Calculated properties

r2SCAN+rVV10 run on model native oxide of Cu: Cu2O(100), bridging OH coverage 5.6 per nm², reaction O-H* + Ru(PhEt)(Et-chd) → O-Ru(Et-chd)(PhEt·H)* (Ru(PhEt)(Et-chd) = (1-ethyl-1,4-cyclohexadiene)(ethylbenzene)ruthenium), surface cell area 1.43 nm² (remark: this method missed its lab check on barriers; a lower path may exist; crowded by its periodic images) finished: activation barrier from the adsorbed state = 1.62 eV
r2SCAN+rVV10 run on substrate-free cubic CeO2 film (Fm-3m fluorite phase, (110) orientation, 8 cation layers), 2 O_ads (peroxide)/42 Å² on each face (remark: not checked against measurements; the k-mesh can miss a band edge) finished: electron affinity measured from the bulk EC to the mean of the two surface vacuum levels = 4.61 eV
PBE0-D3(BJ)//ωB97X-D3(BJ) run on gas-phase ion-pair dissociation e⁻ + AcOH → CH2C(O)OH⁺ (rearranged) + H⁻ + e⁻, parent molecule: acetic acid (remark: not checked against measurements) finished: thermochemical onset at 0 K = 11.82 eV
RPBE//rev-vdW-DF2 run on AlCp adsorbed on Al-terminated Al3Ti(110) (remark: the same calculation in rev-vdW-DF2 missed its lab check) finished: formation energy (against AlCp(g)) = -1.30 eV, formation energy with Al(s), CH4(g) and H2(g) as reference states = 5.92 eV
r2SCAN+rVV10 run on free-standing (110) slab of monoclinic (P21/c) ZrO2 with 16 cation layers, clean slab (remark: not checked against measurements) finished: longitudinal surface stress along the 5.29 Å edge of the surface cell (negative if compressive) = -2.61 N/m, surface stress f⊥ (perpendicular to the 5.29 Å cell edge, positive for tension) = 1.56 N/m, shear surface stress along the 5.29 Å cell edge (absolute value) = 0.26 N/m
PBE0-D3(BJ)/SMD//B3LYP-D4 run on wet-chemical scission of the organosilicate low-k model compound Si(OSiH3)3–CH3 at its Si–C bond by two molecules of HF in aqueous medium, associative mechanism, not the lowest pathway located, 3 additional explicit waters, preformed etchant complex at 1 mol/L (remark: this method missed its lab check) finished: largest free energy barrier at 25 °C measured from the reactants or any preceding minimum = 183.7 kJ/mol
TASK run on an O vacancy near the interface of amorphous HfO2 on amorphous InGa3Zn2O8, 2.5 Å into the amorphous InGa3Zn2O8 from interface 1, at a site bonded to 2 Ga + 1 In (remark: one site in one model; shallow levels aren't counted; includes a wider rearrangement of the stack; a lower structure may be missing) finished: equilibrium trap charge state with EF at Ev of a-InGa3Zn2O8 = 2 e, q at EF = E_CBM of amorphous InGa3Zn2O8 = 0.00 e
HSE06-D3(BJ)//r2SCAN+rVV10 run on amorphous Si3N4 with surface densities of 4.3 NH2 and 4.3 NH per nm², reaction NH2* + toluidine → C7H8N* + NH3 (toluidine = p-toluidine), surface cell area 1.16 nm² (remark: r2SCAN+rVV10 missed its lab check on barriers; crowded by its periodic images; its edge-sharing tetrahedra may be unusually reactive; one patch of a glass that a learned potential made; the slab has a lower form) finished: activation barrier from the adsorbed state = 1.81 eV, TS energy relative to separated reactants = 0.80 eV
LAK on r2SCAN geometries run on amorphous In-Ga-Zn oxide (In:Ga:Zn = 2:1:1), Zn atom (bonded to 3 O; 3.89 Å from the defect) at an O vacancy (charge 0; the missing O was bonded to 1 In, 1 Ga and 1 Zn; nearest metals Ga at 1.5 Å, In at 1.9 Å, Zn at 2.5 Å, Ga at 3.4 Å and Zn at 3.5 Å) (remark: such values missed their lab check; a learned potential made the glass) finished: C_Q (e²qQ/h) of ⁶⁷Zn = 52.3 MHz
PBEsol on HSE06 geometries run on c-Si, complex of an Al substitutional and a B substitutional, charge -1, spin 1/2, about C3v symmetry, nucleus: Si with 4 Si at 2.36 to 2.37 Å, 6.11 Å from the atom with the most spin, mean of 3 alike (remark: probably depends on the cell's size; the isotropic part lacks core polarization) finished: isotropic hyperfine interaction with the ²⁹Si nucleus = -2.66 MHz, A_dip(²⁹Si) (A∥ = A_iso + 2A_dip) = -2.34 MHz
rev-vdW-DF2//r2SCAN+rVV10 run on hydroxylated (0001) slab of hexagonal La2O3 bearing 10.0 OH per square nanometer of surface, reaction OH* + MeSO3H → O3SMe* + H2O (surface group's replacement), 1.20 nm² supercell (remark: not checked against measurements) finished: reaction energy from separated reactants to separated products, best site found = -1.58 eV
HSE06 on r2SCAN geometries run on indium gallium oxide (amorphous, 3 In per 1 Ga), O atom (bonded to 3 In; 2.85 Å from the defect) at interstitial H (charge +1; as a hydroxyl; nearest metals Ga at 2.4 Å, In at 2.5 Å, Ga at 2.5 Å, In at 2.5 Å and In at 2.6 Å) (remark: such values missed their lab check; a learned potential made the glass; the structure isn't a minimum in HSE06) finished: ¹⁷O NMR quadrupolar coupling parameter C_Q = 6.53 MHz
harmonic transition-state theory on RPBE//rev-vdW-DF2 run on reaction WBr* + H* → W* + HBr* on W(110) finished: common logarithm of the rate constant of the back reaction in s⁻¹ per site, at 300 °C and unit coverages = 9.9
r2SCAN+rVV10 run on β-ZrF4(-111), top Zr atom (originally bonded to 6 F) carrying 2 OCH3 (the surface has 2 F fewer), 1.80 nm² cell finished: Bader net atomic charge (NAC) of Zr = 2.79 e, total Bader charge on the ligands = -1.12 e, Zr atom outward displacement = -0.04 angstrom, bond length from the Zr atom to its nearest bonded surface atom = 2.03 angstrom, number of surface bonds retained by the Zr atom = 4
r2SCAN+rVV10 run on COS adsorbed on hydroxylated α-Al2O3(0001), with 15.3 bridging OH per nm², coverage 0.73 per nm², intact finished: energy cost of deforming the surface to its adsorbed geometry = 0.00 eV, adsorbate contribution to the deformation energy = 0.01 eV, interaction energy of the deformed adsorbate and surface = -0.35 eV, nonlocal dispersion component of E_ads = -0.17 eV, change in zero-point energy upon adsorption = 0.01 eV, harmonic wavenumber of the highest-frequency adsorbate mode = 2113 1/cm
transition-state theory on rev-vdW-DF2//r2SCAN+rVV10 (no better than guessing on published processes) run on bare Ru(0001) as against amorphous HfO2 with 6.7 × 10¹⁴ OH/cm², initial uptake of (cyclopentadienyl)tris(dimethylamido)hafnium after the inhibitor diethyl sulfide (100 Pa; a layer with a one-molecule gap in each cell wherever it stays), P_prec = 10 Pa (remark: this method missed its lab check on sticking probabilities; first steps on ideal surfaces, not a film's selectivity; one patch of a glass that a learned potential made; this approach missed its lab check on selectivity; uptake on Ru(0001) is rough) finished: lg of the substrate-to-substrate uptake rate ratio, Ru(0001) divided by HfO2, T = 150 °C = -0.8, lg of the substrate-to-substrate uptake rate ratio, Ru(0001) divided by HfO2, T = 250 °C = -2.7, lg of the substrate-to-substrate uptake rate ratio, Ru(0001) divided by HfO2, T = 350 °C = -3.7